First-principles data

OFR2 predicts that the molybdenum phosphide Mo2P3 [P-6m2] has a calculated band gap of 0.00 eV.

GGA-PBEsol gives the rubidium gold chloride Rb4AuCl3 [Cmmm] a calculated band gap of 3.42 eV.

HSE predicts that Mo8NbW [P-1] has a calculated band gap of 0.00 eV.

r²SCAN predicts that BaCa3Se4 [Cmmm] (on the lattice of BaCa3S4) has a calculated band gap of 2.06 eV.

HISS gives intermetallic FeIr2 [P-3m1] a calculated band gap of 0.00 eV.

GGA-PBEsol predicts that TiNbCo4Al2 [Pmm2] has a calculated band gap of 0.00 eV.

r2SCAN+SOC gives La3LuS6 [P3m1] a calculated band gap of 2.41 eV.

PBEsol+D3 predicts that ordered GeS0.5Te1.5 [Cm] (+1.6% biaxial strain in the (001) plane, other dimensions held) (remark: doubtful: the gap is so narrow that the bands may be crossed or inverted) has a calculated band gap of 0.09 eV.

GGA-PBEsol predicts that Al2Ga2N3P [Pmm2] has a calculated band gap of 0.00 eV.

HSE predicts that intermetallic Ni3Pb [P6_3/mmc] has a calculated band gap of 0.00 eV.

M06-2X gives ordered AlP0.4As0.4Sb0.2 [Imm2] (at 6 GPa) a calculated band gap of 3.56 eV.

HSEsol+SOC gives ordered Ba0.5Ca0.5IrGe3 [Amm2] a calculated band gap of 0.00 eV.

HLE17 gives InAlAsBi [P-4m2] a calculated band gap of 0.00 eV.

LDA gives Mo5Al [P2/m] a calculated band gap of 0.00 eV.

HSE gives CsBrF6 [R-3m] (+1.5% biaxial strain in the (11-20) plane) a calculated band gap of 5.28 eV.

HISS gives TiO2(B) a calculated band gap of 5.14 eV. In experiments on TiO2 (C2/m), the band gap is 3.0 eV (TiO2 (B), n-type).

HSE gives ordered Ca2NCl0.5I0.5 [R-3m] (+2.4% biaxial strain in the (11-20) plane, other dimensions held) a calculated band gap of 3.20 eV.

DD-r2SCANH predicts that AuCs5O2Te [P4/mmm] has a calculated band gap of 3.34 eV.

HSE gives stannite HgCu2GeTe4 a calculated band gap of 0.36 eV.

HSE gives ordered MgZn0.5Cd0.5PtO4 [Imm2] (-0.5% uniaxial strain along [010]) a calculated band gap of 2.70 eV.

optB86b-vdW predicts that the hafnium zirconium molybdenum nitride HfZrMoN3 [P-6m2] has a calculated band gap of 0.00 eV.

r²SCAN gives intermetallic BaCaNi [P2_1/m] (+1% uniaxial strain along [100]) a calculated band gap of 0.00 eV.

HSE predicts that Sr3ZnCuO5 [Imm2] has a calculated band gap of 0.00 eV.

HSE predicts that CsIF [I4/mmm] has a calculated band gap of 3.02 eV.